Calculated properties

Calculations on Si23.6Al16.4O36N24 glass with a learned potential yield a density of 2.785 g/cm³, a number density of 83.091 atoms/nm³ and a mean coordination of the cations of 4.109.